First-principles data

We ran HSE06 ΔSCF on r2SCAN+rVV10 geometries on a surface Ga atom (bonded to 3 O, and to C of the adsorbate; 0.1 Å above the adsorbate-free surface's top heavy atom; one of 2 alike) beside reacted AlMe3 (split into C2H6Al (on Ga and O) and CH3 (on Ga)) on pristine β-Ga2O3(010) (coverage 0.73 per nm²) (remark: its lab check passed, but had no case like this; the surface is metastable, as it has a lower form; its calibration, in a metal, may not carry over; other products may be lower) and found that its Ga 2p3/2 core-level binding energy (CLBE, from the surface's pre-adsorption vacuum level, aligned to one measured peak) is 1122.91 eV.